Simulation summary

MnGa2 (P4/mmm), (210) surface by r²SCAN (remark: perhaps lowered by a distortion) => γ_surf 1.12 J m⁻²
monoclinic Zr2V2C3 (C2/m), (31-1) face by r²SCAN => γ_surf 2.03 J m⁻²